Formula & Symmetry & Method & Result \\
\hline
IrMoO5 & P-1 & r²SCAN+rVV10 & crystallographic density Dx 7.78 g cm⁻³; signed distance to the hull of all other phases (positive above) 35 meV/atom; atomisation energy per atom 5.56 eV per atom; DOS(EF) 0.25 per eV per atom \\
ZrVTe4 & P21/m & r²SCAN+rVV10 & E_f -0.68 eV per atom \\